{"compound": "ferroelectric lithium metaniobate", "system": "vanadium atom occupying a Nb lattice site", "method": "DFT-r2SCAN", "net atomic charge of V from Bader analysis, defect charge state -3 [e]": 1.85}